Calculated properties

Cr2GeO5 (C2/c) was studied in r²SCAN+U, where its formation energy equals -2.15 eV per atom.

Zn3PtO5 (Pmn2_1) was studied in r2SCAN, where its density equals 7.56 g/cm³, its energy above competing phases equals 24 meV/atom and its cohesive energy equals 4.00 eV/atom.